Computed values

| formula | space group | case | theory | remark | result |
|---|---|---|---|---|---|
| cubic Si | #227 | substitutional Pb on the Si site at the Lomer dislocation core, Burgers vector 1/2⟨110⟩, line along ⟨110⟩, glide plane (001), core structure: 5/7 ring, one defect per 15.4 Å of line | HSE06 on r2SCAN geometries | the same calculation in r2SCAN missed its lab check; the crystal between the cell's cores is strongly sheared | binding energy to the dislocation (positive if they attract, Fermi level 0.23 eV above the valence band) 1.23 eV; binding energy to the dislocation (positive if they attract, Fermi level 0.93 eV above the valence band) 1.23 eV |
| CH<sub>2</sub>OH* dissociation to HCHO* + H* at the (111) surface of molybdenum | - | - | rev-vdW-DF2 | not checked against measurements | reaction energy (each species adsorbed separately) -0.92 eV |
| the gas-phase reaction Ga(NMe2)(OH)2 → Ga(OH)2 + NMe2 | - | - | a collision-limit estimate on r2SCAN-D4//PBE0-D3(BJ) | not checked against measurements | log10 of an upper bound on the high-pressure rate constant in s⁻¹ (200 °C) -11.0; log10 of an upper bound on the high-pressure rate constant in s⁻¹ (300 °C) -5.8; log10 of an upper bound on the high-pressure rate constant in s⁻¹ (400 °C) -2.1 |
| lithium–gallium neutral-atom pair in isolation | - | lowest electronic state found | scalar-relativistic r2SCAN | - | highest occupied orbital energy (0.7 Å apart) -5.53 eV; highest occupied orbital energy (0.8 Å apart) -5.29 eV; highest occupied orbital energy (0.9 Å apart) -5.09 eV; highest occupied orbital energy (1 Å apart) -4.89 eV; highest occupied orbital energy (1.1 Å apart) -4.68 eV; highest occupied orbital energy (1.2 Å apart) -4.47 eV |
| amorphous InGaZnO4 (cooled at 3 K/ps) | - | O atom (bonded to 3 In and 1 Ga; 2.60 Å from the defect) at an O vacancy holding one H (charge +1; as H on metal; the missing O was bonded to 2 In, 1 Ga and 1 Zn; nearest metals In at 2.1 Å, Zn at 2.2 Å, Ga at 2.2 Å, In at 2.8 Å and Ga at 3.3 Å) | LAK on r2SCAN geometries | such values missed their lab check; a learned potential made the glass; includes a lasting rearrangement of the glass; the sign means little, as η is near 1 | quadrupole coupling C_Q of ¹⁷O 3.16 MHz |
| a-SiO<sub>2</sub> slab with 4.1 surface OH per nm² | - | reaction O-H* + Mo(C6H6)2 → O-Mo(C6H6)(C6H6·H)* at a full inhibitor layer of bis(dimethylamino)dimethylsilane (bound by SiMe2(NMe2)2 + H* → SiC4H12N* + C2H7N; 2.1 per nm²), less one molecule per cell,, 1.45 nm² cell | HSE06-D3(BJ)//r2SCAN+rVV10 | not checked against measurements; a structure isn't fully relaxed; one patch of a glass that a learned potential made; the reference layer relaxed to a lower form; the slab has a lower form | reaction energy (from the separated reactants to the adsorbed products) -0.28 eV |
| gaseous [AlHMe2]2 | - | - | PBE0-D3(BJ) | - | dipole moment 0.01 D; HOMO energy -7.68 eV; calculated HOMO-LUMO gap 7.29 eV; zero-point energy 418.9 kJ/mol; standard entropy at 298 K 444 J/(mol K); harmonic wavenumber of the strongest infrared band 1455 cm-1 |
| the gas-phase dissociative electron attachment e⁻ + InCl(OtBu) → In(OtBu) + Cl⁻ | - | - | ωB97M-V//ωB97X-D3(BJ) | not checked against measurements | thermochemical threshold energy at 0 K -1.52 eV |
| [AlCl(H2O)5]2+ (solvent: water) | - | octahedrally coordinated, singlet spin state | ωB97M-V/SMD//B3LYP-D4 with no outer waters | - | Wiberg bond order from Al to Cl 0.71; lowest Wiberg bond order from Al to water 0.35; highest Wiberg bond order from Al to water 0.37 |
| bare monoclinic-phase HfO<sub>2</sub> (001) substrate | - | surface Hf atom (bonded to 4 O, and to F of the adsorbate; 0.8 Å below the adsorbate-free surface's top heavy atom) beside reacted HF (split into F (on Hf) and H (on O)), coverage 0.95 per nm² | HSE06 ΔSCF on r2SCAN+rVV10 geometries | its lab check passed, but had no case like this; the surface is metastable, as it has a lower form; its calibration, in a metal, may not carry over; other products may be lower; less sure for a transition metal in a compound | core-level Hf 4f7/2 binding energy (from the vacuum level of the adsorbate-free surface, calibrated to one measured line) 22.11 eV |
| gaseous IrF3 | - | name: iridium trifluoride | B2GP-PLYP-D3(BJ)//ωB97X-D3(BJ) | not checked against measurements | vertical electron affinity 2.52 eV |
| the aqueous conversion of [Zn(C6H5O)(H2O)5]⁺ (octahedral, singlet, ligand bound by 1 phenolic O) to [Zn(C6H5O)(H2O)3]⁺ (tetrahedral, singlet, ligand bound by 1 phenolic O) | - | balanced by liquid water; ligand, in any protonation state: phenolate | ωB97M-V/SMD//B3LYP-D4 with no outer waters | not checked against measurements | standard Gibbs energy change at 25 °C 12.6 kJ/mol |